Simulation summary

We ran ωB97X-D3(BJ) on gaseous NbF5(SMe2)⁻ (doublet, anion of: (dimethyl sulfide)pentafluoroniobium) and found that its Nb partial atomic charge (Hirshfeld) is 0.69 e, its least positive Hirshfeld partial charge among the fluorine atoms is -0.40 e, its most positive F net atomic charge by Hirshfeld partitioning is -0.32 e, its total Hirshfeld charge on the Me₂S ligand is 0.07 e, its net Hirshfeld spin population at the Nb site is 0.81 and its lowest Hirshfeld spin population (N_α − N_β) on one F atom is 0.00.